Computed values

| compound | space group | case | theory | remark | result |
|---|---|---|---|---|---|
| elementary step Ti(CH$_{3}$)$_{2}$(ads) + H(ads) → Ti(CH$_{3}$)(ads) + CH$_{4}$(ads) on C54-TiSi$_{2}$(111) with Si termination | - | - | RPBE//rev-vdW-DF2 | a lower path, on which other bonds change too, may exist | activation barrier from the separately adsorbed reactants 0.74 eV |
| elementary step HCOOH* → HCO* + OH* over Rh(111) in the presence of 3.0 preadsorbed CH$_{2}$CHCH$_{2}$ species per nm² | - | 1.01 nm² of surface per periodic cell | RPBE//rev-vdW-DF2 | the reactant is unbound in this method, so this means little | activation barrier from the adsorbed reactant 0.59 eV |
| the gas-phase dissociative electron attachment e⁻ + Al(vinyl)Cl → AlCl + C2H3⁻ | - | - | r²SCAN-D4//ωB97X-D3(BJ) | not checked against measurements | thermochemical threshold energy at 0 K 1.45 eV |
| L21 Ni$_{2}$ScAl | - | - | DFT-HSE06 | not checked against measurements; this method has a lower state, which isn't used | Fermi surface area summed over both spins 34.8 Å⁻²; mean Fermi velocity 6.93 ×10⁵ m/s; density of states at the Fermi level 0.433 states/(eV atom) |
| MgO | - | Li$_{i}$ defect, net charge +1 e | DFT-r2SCAN | - | distance from Li to O (the 4 nearest O) 1.78 Å; stretching force constant between Li and O (the 4 nearest O) 5.8 eV/Å²; distance from Li to Mg (the 4 nearest Mg) 2.06 Å; stretching force constant between Li and Mg (the 4 nearest Mg) 5.8 eV/Å² |
| electron-induced dipolar dissociation of gaseous FeI$_{2}$(CO) into I⁻ and FeI(CO)⁺ | - | - | ωB97M-V//ωB97X-D3(BJ) | not checked against measurements | thermochemical threshold energy at 0 K 7.33 eV |
| hydroxylated ($\bar{1}$11) face of monoclinic-phase HfO$_{2}$ with singly coordinated OH at 2.3 nm⁻² and bridging OH at 2.3 nm⁻² | - | band of the O-H stretch of OH bonded to two Hf (one mode per cell) at the reacting site after the step OH* + CF3COOH → O2CCF3* + H2O, cell covering 1.3 square nanometres | DFT-PBEsol | not checked against measurements; the product may have lower forms | infrared intensity (per cell, field normal to the surface) 21 km/mol |
| gaseous SiH2(nPr) | - | name: dihydrido(propyl)silicon | ωB97X-D3(BJ) | - | Hirshfeld charge on the Si atom 0.21 e; Hirshfeld charge on each lone H on the central Si -0.08 e; Hirshfeld charge on the propyl ligand -0.05 e; Hirshfeld spin population on the Si atom 0.82; Hirshfeld spin population on each lone H on the central Si 0.05; Hirshfeld spin population on the propyl ligand 0.09 |
| aqueous reaction Si(NH$_{2}$)$_{2}$(OH)-NHSiH$_{3}$ + H$_{2}$PO$_{4}$⁻ (Si–N scission, SiN_x cluster model) | - | 3 extra explicit H2O, [etchant] = 1 M, associative pathway | B3LYP-D4/C-PCM | this method missed its lab check; ωB97M-V's Si-N barriers are far below those from measured etch rates | Gibbs energy rise at 25 °C (between the two points that set ωB97M-V's barrier) 29.2 kJ/mol |
| gaseous O2CH | - | name: the neutral radical of the formato ligand | PBE0-D3(BJ)//ωB97X-D3(BJ) | not checked against measurements | vertical ionization energy 11.86 eV; adiabatic ionization energy (the cation is rearranged) 7.65 eV; vertical electron affinity 3.05 eV; anion vertical detachment energy 3.64 eV |
| PdAl | P2$_{1}$3 | Va$_{Al}$ defect | DFT-r2SCAN | this method missed its lab check on diffusion in compounds | effective formation energy (stoichiometric crystal at 300 °C) 1.79 eV |
| Si(110) with an overlayer of SiO$_{2}$ | - | Si atom (bonded to 1 O at 1.67 Å and 3 Si at 2.35 to 2.37 Å; 4.4 Å from the defect's centre; 0.6 Å into the Si from the interface) at interstitial H (charge -1; 4.5 Å into the Si from the interface) in a stack | HSE06 ΔSCF | atoms' shifts narrowly missed their lab check; one small model of the interface; the frozen core made Si's shifts 12% too large in test molecules | core-level Si 2p binding-energy shift (relative to the same atom without the defect) -0.37 eV |
| gas-phase reaction SnCl$_{4}$ + CH$_{3}$OH → Sn(CH$_{3}$O)Cl$_{3}$ + HCl | - | - | ωB97X-D3(BJ) | - | reaction entropy at 298 K and 1 bar 2.0 J/(mol K); zero-point contribution to the reaction enthalpy -10.4 kJ/mol |
| InAs (F-43m) at a substitutional Si doping level of 2.8×10²⁰ cm⁻³ (As-site dopant fraction x = 1.56%) | - | ordered array of charge-neutral dopants, undoped lattice constants from r2SCAN+rVV10 | DFT-r2SCAN | not checked against measurements | change from spin-orbit coupling in the Fermi level's depth in the band (undoped host with as many holes in rigid bands) 0.083 eV |
| one Ni atom on free-standing pristine monolayer h-BN | - | - | rev-vdW-DF2 on r²SCAN+rVV10 geometries | the same calculation in r2SCAN+rVV10 missed its lab check | binding energy (at its deepest site, against the free atom, positive if bound) 1.11 eV; energy relative to the free atom (at the transition state for passing through) 4.05 eV |
| dissociation of adsorbed SiH into H* and Si* on Mo(110) at a Si precoverage of 14.3 nm⁻² | - | 1.12 nm² of surface per periodic cell | RPBE//rev-vdW-DF2 | the surface itself rearranges | activation barrier from the adsorbed reactant 0.32 eV; energy of the transition state less that on the clean surface, both relative to the gas 1.16 eV |